First-principles data

mono-H-terminated Si(111), one H per top-layer Si, etch step (*Si)SiCl3 + Cl(g) → *Si• + SiCl4(g) (Cl• breaking the last Si-Si back bond; once the site has reacted with 2 HCl), 1.15 nm² supercell
functional: r²SCAN+rVV10
remark: its electronic state is in doubt
interatomic Si-Cl distance in the activated complex (bond made by the reaction): 2.87 angstrom
Si–Si distance at the saddle point, bond broken by the reaction: 2.52 angstrom
lower bound on the imaginary-mode wavenumber of the transition state: 229 cm-1